With r2SCAN+rVV10, we obtain for a C atom (bonded to 3 H and Al) of intact adsorbed AlMeCl2 on α-cristobalite SiO2(101) with 4.9 single silanols per nm² (coverage 0.61 per nm²) a carbon–hydrogen bond length of 1.09 Å, a carbon–aluminum bond length of 1.93 Å and a height z (z = 0 at the top heavy atom of the adsorbate-free surface) of 2.8 Å.